GaP (space group P3m1, no. 156), lead substitutional on gallium, 1 of 18 replaced by LDA (remark: doubtful) -> net spin magnetization integrated over the cell 0.445 μ_B, largest local magnetic moment (spin contribution) 0.054 μ_B
In<sub>3</sub>GaAlN<sub>5</sub> (space group R3m, no. 160), neutral indium vacancy (site 2 of 3), simulation box of 30 atoms by PBE -> net spin magnetization integrated over the cell 2.924 μ_B, largest local magnetic moment (spin contribution) 0.471 μ_B